Computed values

r2SCAN predicts that Ru$_3$Co$_2$Ni (11-20) (P3m1, no. 156) (5.3 Å slab) (remark: doubtful) has a surface formation energy of 2.8 J m-2.
r2SCAN+SOC predicts that BaPdP (11-20) (P6$_3$/mmc, no. 194) (6.2 Å slab) has a surface formation energy of 0.9 J m-2.
HSE06 predicts that Zr$_3$Ir$_2$PdAl$_3$ (10-10) (P-62m, no. 189) (18.5 Å slab) (remark: doubtful: it includes the strain energy of another functional's geometry) has a surface formation energy of 2.3 J m-2.
r2SCAN+SOC predicts that TiPd$_4$ (110) (I4/m, no. 87) (8.7 Å slab) has a surface formation energy of 1.8 J m-2.